Calculated properties

Formula, Space group, Case, Functional, Remark, Result
extra Ge atom in OSG (SiCOH) in which one quarter of the bridges are CH2, -, "charge state +1, averaged over the lowest-energy site in each cell", r²SCAN, the glass is a bond-switching model, Bader charge of Ge 0.77 e; net spin moment 1 μB
fluorinated (-111) surface of monoclinic ZrO2 with 18.0 F atoms per nm², -, "reaction Zr(acnac)2* + F* + Hacnac(g) → Zr(acnac)3* + HF(g) (acnac = 4-iminopent-2-en-2-olate) at a top Zr atom (originally bonded to 6 F; already out on the surface, 6.4 Å from its lattice site), with surface reconstruction, 1.33 nm² surface cell", r2SCAN+rVV10, "not checked against measurements; crowded by its periodic images; includes a rearrangement of the surface; the last uptake includes an O atom's return to its site; the surface has many rebuilt forms, and lower ones may exist; the surface is metastable, as it has a lower form", reaction energy of the ligand's uptake 0.63 eV
"indium zinc oxide (amorphous, 5 In per 1 Zn)", -, "O atom (bonded to 2 In and 2 Zn at 2.01 to 2.27 Å), sample 5, generated by quenching, no defect introduced", r2SCAN with semicore states, such values missed their lab check; a learned potential made the glass, quadrupole coupling C_Q of ¹⁷O 3.68 MHz
"hydroxylated monoclinic HfO2(-111) surface (2.3 terminal OH/nm², 2.3 bridging OH/nm²)", -, "surface Hf atom (bonded to 6 O, and to I of the adsorbate; 1.8 Å below the adsorbate-free surface's top heavy atom; one of 2 alike) beside reacted SiI4 (split into I3Si (on Hf and O) and I (on Hf)), adsorbed at an areal density of 0.76/nm²", HSE06 ΔSCF on r2SCAN+rVV10 geometries, "its lab check passed, but had no case like this; its calibration, in a metal, may not carry over; other products may be lower; less sure for a transition metal in a compound", "core-level Hf 4f7/2 binding energy (from the vacuum level of the adsorbate-free surface, calibrated to one measured line) 21.30 eV"
diamond cubic Si, Fd-3m, "Te on Si's site next to a vacancy of Si, charge 0, spin 1, about C3v symmetry, nucleus: Si with 4 Si at 2.35 to 2.37 Å, 2.37 Å from the atom with the most spin, mean of 6 alike", HSE06, the ground state is unsure; the isotropic part lacks core polarization, isotropic ²⁹Si hyperfine coupling a -10.2 MHz; axial ²⁹Si hyperfine coupling b (A∥ = a + 2b) -2.33 MHz
"indium zinc oxide (amorphous, 2 In per 1 Zn)", -, "O atom (bonded to 4 In; 3.82 Å from the defect) at interstitial H (charge +1; as a hydroxyl; nearest metals In at 2.6 Å, In at 2.6 Å, In at 2.9 Å, In at 3.4 Å and In at 3.5 Å)", r²SCAN, "not checked against measurements; a learned potential made the glass; without the cell's charged background, about 0.2 eV higher per unit of positive charge; with the core hole its sign may differ", initial-state O 1s binding-energy shift (relative to its element's mean in the defect-free film) -0.24 eV; initial-state O 1s binding-energy shift (relative to the same atom without the defect) -0.03 eV
hydroxylated α-Al2O3(0001) (15.3 bridging OH/nm²), -, "Cl atom (bonded to Ta; accepting 2 H bonds from O; one of 5 alike) of intact adsorbed TaCl5, adsorbed at an areal density of 0.73/nm²", PBEsol ΔSCF on r2SCAN+rVV10 geometries, not checked against measurements; a bond of the surface opens, "core-level Cl 2p3/2 binding-energy shift (relative to Cl bonded to Ta in gaseous TaCl5, a mean over 5 such atoms) -2.71 eV"
"indium gallium oxide (amorphous, 3 In per 1 Ga)", -, "O atom (neighbours In at 2.06 Å (which has 5 O), In at 2.07 Å (5 O), In at 2.14 Å (5 O); 1.8 Å from the defect) at an O vacancy with one H 3.2 Å away (charge 0; as H on metal; the missing O was bonded to 4 In; the metals nearest to the vacant site are In at 1.9 Å, In at 2.0 Å, In at 2.4 Å, In at 3.8 Å and In at 3.8 Å)", HSE06 on r2SCAN geometries, a learned potential made the glass; it may ionize in a larger cell; this form is never the stable one in HSE06, net s spin on the atom (in its PAW sphere) 0.006 electrons; net p spin on the atom (in its PAW sphere) 0.029 electrons
"gallium zinc oxide (amorphous, 1 Ga per 2 Zn)", -, "O atom (bonded to 1 Ga and 3 Zn; 3.03 Å from the defect) at interstitial H (charge -1; as a hydroxyl; nearest metals Zn at 2.2 Å, Zn at 2.4 Å, Zn at 2.4 Å, Zn at 2.4 Å and Zn at 2.7 Å)", HSE06 on r2SCAN geometries, "such values missed their lab check; a learned potential made the glass; metals trap two of the electrons, and in HSE06 such forms are almost never as stable as charge +1; includes a lasting rearrangement of the glass", quadrupole coupling C_Q of ¹⁷O -2.29 MHz
reaction Ni(dmap)2* → Ni(dmap)* + dmap* on Ni/Si-terminated NiSi(111) precovered with 2.6 Si per nm², -, "1.54 nm² cell, dmap: 1-dimethylamino-2-propoxide", harmonic transition-state theory on rev-vdW-DF2, "this method missed its lab check on clean surfaces' barriers; the path may rise further; only an estimate, as no saddle converged; may be too fast, as any rise to the separated fragments isn't counted", log10 of the forward rate constant in s⁻¹ (200 °C) 10.7; log10 of the forward rate constant in s⁻¹ (300 °C) 10.9; log10 of the forward rate constant in s⁻¹ (400 °C) 11.1; log10 of the reaction probability per collision from the gas (300 °C) 0.0
BPSG with an atomic ratio B:P:Si = 3:2:14 (modeled as Si28B6P4O75), -, "reaction B-O + CH3OH → B-OCH3 + H-O of one molecule with one B-O bond, reaction at the bond whose TS lies lowest of those examined", rev-vdW-DF2 on r2SCAN+rVV10 geometries, "barely checked against measurements; the glass is a bond-switching model; probably about 0.2 eV too low, to judge by coupled cluster on molecules", activation barrier (from the molecule's lowest state beside the bond) 0.91 eV
hafnon (HfSiO4), -, "vacancy-mediated nitrogen diffusion on the oxygen sublattice, path: the lowest for long-range travel along one line, charge -1", r²SCAN, a rival form or path lies close; not checked against measurements, lowest principal value of the saddle's elastic dipole less the ground state's orientation average (positive if it expands the crystal) 0.8 eV; middle principal value of the saddle's elastic dipole less the ground state's orientation average (positive if it expands the crystal) 5.6 eV; highest principal value of the saddle's elastic dipole less the ground state's orientation average (positive if it expands the crystal) 16.0 eV
InP, -, "gallium-for-phosphorus substitution, charge +4, atom: P with 4 In at 2.55 to 2.72 Å and 1 Ga at 2.70 Å, 2.7 Å from the defect", r²SCAN, -, Bader charge of P (ground state) -0.90 e; change in the Bader charge of P (from the perfect crystal) -0.06 e
"thermal ALD of Ni2Al3 on Al-terminated Ni2Al3(10-11) from NiCp(NO), then AlH(CH3)2", -, "doses: 10 Pa for 2 s then 100 Pa for 10 s, with 5 s purges", a mean-field microkinetic model on rev-vdW-DF2 (worse than guessing on published processes), "this model missed its lab check; growth from the precursor alone may be false; the model has no sink for the precursor's carbon, so any that stays limits growth; no growth of Ni2Al3, with solid AlN favoured; that may be false, as this functional puts deposition too far uphill; the co-reactant alone keeps depositing its own metal", net Al growth per cycle (100 °C) 0.00 atoms/nm²; net Ni growth per cycle (100 °C) 0.00 atoms/nm²
"gallium zinc oxide (amorphous, 2 Ga per 1 Zn)", -, "Ga atom (with a share of the trapped electrons; neighbours O at 1.90, 1.90, 2.23 and 2.30 Å; nearest metal Ga at 2.62 Å; 1.48 Å from the defect) at an O vacancy (charge 0; the missing O was bonded to 2 Ga and 1 Zn; nearest metals Ga at 1.5 Å, Ga at 1.5 Å, Zn at 2.3 Å, Ga at 2.9 Å and Ga at 3.3 Å)", LAK on r2SCAN geometries, "such values missed their lab check; a learned potential made the glass; the sign means little, as η is near 1", quadrupole coupling C_Q of ⁷¹Ga 26.3 MHz; field-gradient asymmetry η 0.92
monoclinic (P21/c) ZrO2 with Pr on 18.8% of the cation sites and compensating vacancies on 4.69% of the O sites, -, "stress-free, one quasi-random Zr26Pr6O61 cell", r2SCAN+rVV10, -, mean static permittivity (at fixed strain) 21.0; lowest principal static permittivity (at fixed strain) 18.5; middle principal static permittivity (at fixed strain) 21.3; highest principal static permittivity (at fixed strain) 23.3